Computed values

Q: What does r2SCAN give for TiPd4 (space group I4/m)?
A: The volume is 14.9 Å^3/atom.